Computed values

Task: estimate the r²SCAN with HSE06 band edges result for Rh_Zn in zincblende zinc selenide (dopant-favourable growth limit, (Δμ_Rh, Δμ_Zn) = (-0.02, -0.85) eV with respect to the elements) (remark: not checked against measurements).
Answer: defect formation energy of the +2 charge state for E_F at the valence band edge 0.97 eV, defect formation energy of the +1 charge state for E_F at the valence band edge 1.07 eV, defect formation energy of the 0 charge state for E_F at the valence band edge 1.59 eV, defect formation energy of the -1 charge state for E_F at the valence band edge 3.51 eV, defect formation energy of the -2 charge state for E_F at the valence band edge 6.28 eV and formation energy ΔE_f with the Fermi level at the center of the bandgap 1.59 eV